Sc₅GaN₆ in No. 12 (+3% biaxial strain parallel to (001), zero out-of-plane strain) was studied in SCAN, where its reciprocal of the direction-averaged inverse hole effective mass equals 0.416 mₑ.
Hf₄InGaN₂ in No. 187 was studied in PET-OMat-S (machine-learned potential), where its frequency of the lowest Γ-point optical mode (negative values denote imaginary frequencies) equals 51.20 1/cm.
Within DFT-PBEsol, Al₅N₃As₂ in No. 5 (remark: doubtful) is found to have an average high-frequency dielectric constant of 8.375 and a polarization-averaged long-wavelength refractive index of 2.894.
Within PET-OMAD-S (machine-learned potential), In₃Ga₄AlP₈ in No. 6 ([100], [010] shear strain component = +4.5%) is found to have a strain energy per atom of 3.416 meV/atom and a shearing stress of 1.091 GPa.